Task: estimate the HSE06 result for a near-interface Si dangling bond (three N neighbours) with an extra S, SiO2 on Si3N4 (6.8 angstroms inside the Si3N4 (amorphous) from interface 1) (remark: one site in one model; the glass itself may hold the carrier; a lower structure may be missing; the passivant also bonds to other atoms; the passivant doesn't stay bonded at the defect; the defect moves or rebonds away from this site; its rebonding leaves an atom further out short of a bond; this method missed its lab check).
Answer: trap energy ET − EV for the +3/+1 transition, with respect to the a-Si3N4 valence band 0.34 eV